Calculated properties

## alpha-bismuth trioxide (P2_1/c)
DFT (r2SCAN) results
density ρ: 9.27 g/cm³
formation energy ΔE_cp relative to the most competing phases: -44 meV atom⁻¹
cohesive energy: 3.90 eV/atom
experiment: density 9.4 g/cm³ (α, X-ray density), cohesive energy 3.61 eV per atom (heats of formation)

## Mg2Cu3Ge (magnesium copper germanide) (P6_3/mmc)
DFT (r2SCAN) results
CIELAB a* − b*: -5.8